Computed values

Q: What does PBE give for AuCuSn8 (space group C222) (+1.6% uniaxial strain along [010])?
A: The calculated energy gap is 0.0 eV.